An Al atom (bonded to 1 H at 1.64 Å and 3 O at 1.74 to 1.78 Å; bonded to the added H; 0.2 Å into the amorphous Al2O3 from the interface) at an O vacancy with added H (charge -1; 0.3 Å into the amorphous HfO2 from the interface) in a stack of a-HfO2-coated a-Al2O3 was studied in r2SCAN ΔSCF on HSE06 geometries (remark: atoms' shifts narrowly missed their lab check; one small model of the interface; includes a wider rearrangement of the stack; the frozen core made Al's shifts 12% off in test molecules), where its defect-induced shift in the Al 2p binding energy of the same atom equals 0.04 eV. Pt at an interstitial site in α-Al2O3 (charge +4, atom: Al with 6 O at 1.77 to 2.07 Å, 2.4 Å from the defect) was studied in PBEsol ΔSCF on r2SCAN geometries (remark: such values missed their lab check, which had only other elements; metastable, as the same atoms form a lower defect), where its Al 2p binding energy shift with respect to the pristine bulk equals 1.92 eV.